Calculated properties

We ran r²SCAN+rVV10 on CaCI (C2/m) and found that its density is 3.61 g/cc, its signed distance to the hull of all other phases (positive above) is 77 meV/atom and its cohesive energy per atom is 4.76 eV/atom.